DFT results

orthorhombic manganese diboride (Immm, no. 71) by r²SCAN -> reflection dip wavelength λ_dip 700 nm, reflectivity at the dip wavelength 46 %
monoclinic Sc4AsTe2S (P2/m, no. 10) by r²SCAN -> reflection dip wavelength λ_dip 470 nm, reflectivity at the dip wavelength 27 %
tetragonal Ga4In3AgSr2 (P-4m2, no. 115) by r²SCAN -> reflection dip wavelength λ_dip 650 nm, reflectivity at the dip wavelength 54 %
Ca2Al7 (R-3m) by r²SCAN -> reflection dip wavelength λ_dip 500 nm, reflectivity at the dip wavelength 68 %
Ti (R-3m) by r²SCAN -> reflection dip wavelength λ_dip 410 nm, reflectivity at the dip wavelength 51 %
monoclinic Cu4Mg5 (C2/m, no. 12) by r²SCAN -> reflection dip wavelength λ_dip 680 nm, reflectivity at the dip wavelength 68 %
tetragonal Fe2ZrSiP (I4mm, no. 107) by r²SCAN -> reflection dip wavelength λ_dip 490 nm, reflectivity at the dip wavelength 38 %
Hf2CoNi (P4/mmm) by r²SCAN -> reflection dip wavelength λ_dip 450 nm, reflectivity at the dip wavelength 41 %
orthorhombic NiCoFeV (Pmmm, no. 47) by r²SCAN -> reflection dip wavelength λ_dip 440 nm, reflectivity at the dip wavelength 62 %
orthorhombic AlRu6Sc5 (Immm, no. 71) by r²SCAN -> reflection dip wavelength λ_dip 580 nm, reflectivity at the dip wavelength 30 %
L10 AuAg (P4/mmm, no. 123) by r²SCAN -> reflection dip wavelength λ_dip 460 nm, reflectivity at the dip wavelength 39 %
monoclinic La6As2TeSe3 (C2/m, no. 12) by r2SCAN+rVV10 -> reflection dip wavelength λ_dip 690 nm, reflectivity at the dip wavelength 8 %